{"compound": "paracelsian (BaAl₂Si₂O₈)", "method": "r²SCAN", "average Bader volume of Ba [Å3]": 25.6, "average Bader volume of Al [Å3]": 3.5, "average Bader volume of Si [Å3]": 2.8, "average Bader volume of O [Å3]": 18.3}
{"compound": "monoclinic K₂CmF₇", "space_group": "C2/c, no. 15", "method": "r²SCAN", "average Bader volume of K [Å3]": 18.8, "average QTAIM atomic volume of Cm [Å3]": 13.0, "average Bader volume of F [Å3]": 13.9}